First-principles data

diamond cubic Si [Fd-3m], C on Si's site next to a vacancy of Si, charge -1, spin 1/2, about Cs symmetry, nucleus: Si with 4 Si at 2.35 to 2.36 Å, 5.88 Å from the atom with the most spin
functional: HSE06 hybrid DFT
Voronoi atomic spin population ρ: 0.016 electrons
integrated s spin density inside the atomic PAW sphere: 0.002 electrons
net p-electron spin within the atom's projector augmented-wave sphere: 0.005 electrons